Simulation summary

According to HSE06 on r²SCAN geometries, an O atom (bonded to 2 Ga and 2 Zn; 3.96 Å from the defect) at an O vacancy holding one H (charge -1; as H on metal; the missing O was bonded to 2 In, 1 Ga and 1 Zn; nearest metals In at 1.9 Å, Ga at 1.9 Å, Zn at 2.0 Å, In at 2.7 Å and Ga at 3.6 Å) in melt-quenched amorphous InGaZnO4 (quench rate 270 K/ps) (remark: such values missed their lab check; a learned potential made the glass; it may ionize in a larger cell; metals trap two of the electrons, and in HSE06 such forms are almost never as stable as charge +1) has an oxygen-17 quadrupolar coupling C_Q of 2.86 MHz.